Simulation summary

Compound & Symmetry & System & Method & Remark & Formation energy [eV per atom] & lab value \\
\hline
C1 Mo2 Zn1 & R-3m, no. 166 & - & DFT-PBEsol & - & -0.01 & - \\
Ba1 O9 Sb7 & P4/mmm, no. 123 & - & DFT-PBEsol & - & -1.09 & - \\
Ag1 In1 Se2 & P-421m, no. 113 & - & PET-OMat-S+D3(BJ) (machine-learned potential) & - & -0.30 & Ag1 In1 Se2 (I-42d): formation enthalpy = -241.8 kJ/mol \\
Ba5Bi2OTe & P4/mmm & - & SCAN & - & -1.72 & - \\
C2 Ga1 W3 & P63/mmc, no. 194 & - & hybrid DFT (HSE06) & doubtful: it includes the strain energy of another functional's geometry & 0.21 & - \\
In2Ga5PSb6 & R3m & - & DFT (r2SCAN) & - & -0.21 & - \\
Rh3 Ru5 & I-4m2, no. 119 & - & PET-OMAD-S (machine-learned potential) & - & 0.08 & - \\
ScTeCl & Pmmn & - & rev-vdW-DF2 & - & -1.68 & - \\
Ge1 Pd3 & P63/mmc, no. 194 & - & DFT-PBEsol & - & -0.37 & - \\
Ni3Ge4 & R-3m & - & DFT (r2SCAN) & - & -0.19 & - \\
Ag2 Cl8 Hg2 Pd1 & C2/m, no. 12 & - & DFT (r2SCAN) & doubtful: it includes the strain energy of another functional's geometry & -0.69 & - \\
Au3Ga & R3 & - & SCAN+rVV10 & doubtful: it includes the strain energy of another functional's geometry & -0.08 & - \\
Sb2 Ta1 Ti5 & P-4m2, no. 115 & - & DFT (r2SCAN) & - & -0.37 & - \\
Cu1 Pt1 & C2/m, no. 12 & - & vdW-DF3-opt1 & doubtful: it includes the strain energy of another functional's geometry & -0.11 & - \\
Cr6 Ge6 Ta1 & P6/mmm, no. 191 & - & DFT (r2SCAN) & - & 0.08 & - \\
As3 Be4 Cs1 & P4/mmm, no. 123 & - & PET-OMAD-S (machine-learned potential) & - & -0.27 & - \\
Ag1 Pd2 Zr1 & P63/mmc, no. 194 & - & PET-OMAD-S (machine-learned potential) & - & -0.43 & - \\
Co2 Fe1 Ir12 & I4/m, no. 87 & - & PET-OMat-S (machine-learned potential) & - & -0.02 & - \\
Fe3 Mo1 & Pm-3m, no. 221 & - & DFT-PBEsol & - & 0.02 & - \\
HfNbSe2Te2 & Cm & - & r2SCAN+D3(BJ) & - & -0.96 & - \\
Cd3Zn5S4Se4 & P3m1 & - & AM05 & doubtful: it includes the strain energy of another functional's geometry & -0.60 & - \\
Ag1 Bi1 Ca2 Se4 & P2/m, no. 10 & - & DFT (r2SCAN) & - & -1.24 & - \\
B1 Ga1 Mg1 S1 Se2 Te1 & P1, no. 1 & - & hybrid DFT (HSE06) & - & -0.64 & - \\
ordered RbAu3Sn0.5Ge0.5 & R3m, no. 160 & - & revTPSS & doubtful: it includes the strain energy of another functional's geometry & -0.08 & - \\
Cr1 O4 Rb3 & I-42m, no. 121 & - & DFT-PBEsol & - & -1.84 & - \\
Cd1 O4 Se1 & Pmn21, no. 31 & - & DFT (r2SCAN) & doubtful: it includes the strain energy of another functional's geometry & -1.00 & Cd1 O4 Se1 (phase not stated): formation enthalpy = -1.094 eV/atom (298 K) \\
Fe1 Mo1 Se4 & P2/c, no. 13 & - & hybrid DFT (HSE06) & - & -0.16 & - \\
As2 Ga6 N3 Sb1 & Cm, no. 8 & - & PET-MAD-S 1.6 (machine-learned potential) & - & -0.18 & - \\
BiScO3 & R3m & - & DFT (LDA) & doubtful: it includes the strain energy of another functional's geometry & -2.55 & - \\
C12H12N2Se2 & P-1, no. 2 & - & DFT (LDA) & doubtful: it includes the strain energy of another functional's geometry & -0.06 & - \\
SbBPAs & R3m & - & hybrid DFT (HSE06) & doubtful: it includes the strain energy of another functional's geometry & 0.01 & - \\
S7 Te1 V1 W3 & P3m1, no. 156 & FM & DFT-PBEsol & doubtful: it includes the strain energy of another functional's geometry & -0.83 & - \\